According to TPSS, Sr2RbCsCl6 (Cmmm, no. 65) has an electron band mass of 0.44 m_0.

At the GGA-PBEsol level, NaBGeO4 (I-4, no. 82) shows an electron band mass of 0.52 m_0.

At the rev-vdW-DF2 level, MoOBr4 (P1, no. 1) shows an electron band mass of 0.65 m_0.

At the WC level, Li2RbF3 (I4/mmm, no. 139) shows an electron band mass of 0.56 m_0.

At the r²SCAN level, MoBiN3 (C2/c, no. 15) shows an electron band mass of 0.51 m_0.

According to N12, AgSc5Se6S2 (R3m, no. 160) has an electron band mass of 0.63 m_0.

According to HSE06+D3, a sheet of ZrS2 (R-3m) (4 layers) has an electron band mass of 0.48 m_0.

According to r²SCAN+rVV10, Ba2PbSrO4 (Cmmm) has an electron band mass of 0.59 m_0.